First-principles data

InGaZnO4 quenched into the amorphous state at 270 K ps⁻¹, O atom (bonded to 1 In, 1 Ga and 1 Zn; to 1 In, 1 Ga and 2 Zn without the defect; 3.47 Å from the defect) at an O vacancy holding one H (charge +1; as H on metal; the missing O was bonded to 1 In and 2 Zn; nearest metals Zn at 1.8 Å, In at 2.2 Å, Zn at 2.3 Å, In at 2.8 Å and Ga at 3.1 Å) by HSE06 on r²SCAN geometries (remark: such values missed their lab check; a learned potential made the glass; includes a lasting rearrangement of the glass) -> ¹⁷O NMR quadrupolar coupling parameter C_Q 4.16 MHz
α-cristobalite SiO2(101) surface with 4.9 single silanol groups per nm², C atom (in a molecule with no bond to the surface; bonded to 2 H, N and C) of intact adsorbed BuNH2, adsorbate coverage of 0.61 per nm² by HSE06 ΔSCF on r²SCAN+rVV10 geometries (remark: not checked against measurements) -> core-level C 1s binding-energy shift (relative to C bonded to 2 H, N and C in gaseous BuNH2) 0.06 eV